First-principles data

Within transition-state theory on ωB97M-V//r2SCAN+rVV10, tris(tert-butoxy)(hydroxy)silane adsorbed on amorphous SiO2 surface bearing 4.1 OH groups per nm² (in-plane cell area 1.45 nm², pressure of the gas 10 Pa) (remark: not checked against measurements; one patch of a glass that a learned potential made; the slab has a lower form) is found to have a log10(equilibrium coverage) of the molecularly adsorbed species at 250 °C, as a fraction of sites and with reactions neglected of -1.4.

Within transition-state theory on optB88-vdW//r2SCAN+rVV10, tricarbonyl(trimethylenemethane)ruthenium adsorbed on a full inhibitor layer of hexanethiol (bound by HexSH → C6H13S* + ½ H2; 5.7 per nm²) on clean (0001) surface of ruthenium (in-plane cell area 1.57 nm², pressure of the gas 10 Pa) (remark: not checked against measurements; with estimated vibrations) is found to have a log10(equilibrium coverage) of the molecularly adsorbed species at 250 °C, as a fraction of sites and with reactions neglected of -10.5.

Tetrakis(dimethylamido)hafnium adsorbed on a full inhibitor layer of acetic acid (bound by AcOH → C2H3O2* + ½ H2; 7.4 per nm²), less one molecule per cell, on clean (110) surface of tungsten (in-plane cell area 1.48 nm², pressure of the gas 10 Pa) was studied in transition-state theory on optB88-vdW//r2SCAN+rVV10 (remark: not checked against measurements; with estimated vibrations), where its log10(equilibrium coverage) of the molecularly adsorbed species at 250 °C, as a fraction of sites and with reactions neglected equals -9.3.

Within transition-state theory on HSE06-D3(BJ)//r2SCAN+rVV10, MoOF4 adsorbed on a full inhibitor layer of acetylacetone (enol) (bound by Hacac + OH* → C5H7O2* + H2O; 3.6 per nm²), less one molecule per cell, on amorphous Al2O3 surface bearing 7.2 OH groups per nm² (in-plane cell area 1.11 nm², pressure of the gas 10 Pa) (remark: not checked against measurements; one patch of a glass that a learned potential made; the slab has a lower form; with estimated vibrations) is found to have a log10(equilibrium coverage) of the molecularly adsorbed species at 400 °C, as a fraction of sites and with reactions neglected of -5.7.

(cyclopentadienyl)tris(dimethylamido)hafnium adsorbed on a full inhibitor layer of trimethoxy(propyl)silane (bound by Si(nPr)(OMe)3 + H* → SiC5H13O2* + CH4O; 2.5 per nm²), less one molecule per cell, on amorphous HfO2 with 6.7 OH per nm² (1.19 nm² cell, gas at 10 Pa) was studied in transition-state theory on optB88-vdW//r2SCAN+rVV10 (remark: not checked against measurements; one patch of a glass that a learned potential made; with estimated vibrations), where its log10(equilibrium coverage) of the molecularly adsorbed species at 250 °C, as a fraction of sites and with reactions neglected equals -3.3.

Within transition-state theory on rev-vdW-DF2//r2SCAN+rVV10, tetrakis(dimethylamido)hafnium adsorbed on amorphous Si3N4 with 4.3 NH2 and 4.3 NH per nm² (1.16 nm² cell, gas at 10 Pa) (remark: not checked against measurements; one patch of a glass that a learned potential made; the adsorbed molecule has a nearly broken bond; the slab has a lower form) is found to have a log10(equilibrium coverage) of the molecularly adsorbed species at 250 °C, as a fraction of sites and with reactions neglected of -11.5.